DFT results

Task: estimate the r²SCAN result for an O vacancy holding one H (charge 0; as H on metal; the missing O was bonded to 3 Ga; nearest metals Ga at 1.8 Å, Ga at 2.1 Å, Ga at 2.3 Å, Zn at 2.8 Å and Ga at 3.1 Å) in amorphous In-Ga-Zn oxide (In:Ga:Zn = 1:4:1) (remark: not checked against measurements; a learned potential made the glass; this form is never the stable one in HSE06).
Answer: standard deviation of the whole ESR pattern from In, Ga and H hyperfine splittings 172.3 mT, standard deviation of the whole ESR pattern from In, Ga and H hyperfine splittings (without the nucleus that adds most) 18.9 mT and participation ratio of the spin (as a share of a cell of about 170 atoms) 0.019